1. wurtzite BeO in P63mc, vacancy–Li defect pair (V_{O}–Li_{Be}), charge -1, atom: Be with 3 O at 1.66 to 1.69 Å, 1.6 Å from the defect: PBEsol ΔSCF on r²SCAN geometries (remark: such values missed their lab check, which had only other elements) ΔE_B(Be 1s) relative to the perfect crystal -1.21 eV